Computed values

r²SCAN+rVV10 gives an isolated slab with 6 metal-atom layers built from bulk antipolar Pbca HfO2 in the (001) orientation (indexed on a 10.0 × 5.2 × 5.0 Å cell, at +3% biaxial strain, bare) (remark: not checked against measurements) a mean bond length of O bound to 2 cations (at the surface) of 1.97 Å, a mean Bader charge of O bound to 2 cations (at the surface) of -1.23 e, a mean bond length of O bound to 3 cations (at the surface) of 2.10 Å and a mean Bader charge of O bound to 3 cations (at the surface) of -1.29 e.

r²SCAN+rVV10 gives a vacuum-separated Hf0.5Zr0.5O2 (100) slab containing 6 cation planes and constructed from the non-centrosymmetric orthorhombic structure (space group Pca2_1) (polar axis c, Hf and Zr in alternate planes, in-plane lattice relaxed, with areas as cut, bare, faces named by its polarization as cut) (remark: not checked against measurements; the film left that phase as it relaxed, and what it became depends on the search) a mean bond length of O bound to 2 cations (at the polarization's positive face) of 1.98 Å, a mean Bader charge of O bound to 2 cations (at the polarization's positive face) of -1.24 e, a mean bond length of O bound to 4 cations (at the polarization's positive face) of 2.21 Å and a mean Bader charge of O bound to 4 cations (at the polarization's positive face) of -1.37 e.

r²SCAN+rVV10 gives a vacuum-separated ZrO2 (001) slab containing 6 cation planes and constructed from the non-centrosymmetric orthorhombic structure (space group Pca2_1) (polar axis c, with 1 × (O²⁻ added on the positive face and O²⁻ taken off on the negative face) per 27 Å² cell, faces named by its polarization as cut) (remark: not checked against measurements; the film left that phase as it relaxed, and what it became depends on the search) a mean bond length of O bound to 2 cations (at the polarization's positive face) of 2.00 Å, a mean Bader charge of O bound to 2 cations (at the polarization's positive face) of -1.24 e, a mean bond length of O bound to 3 cations (at the polarization's positive face) of 2.14 Å and a mean Bader charge of O bound to 3 cations (at the polarization's positive face) of -1.34 e.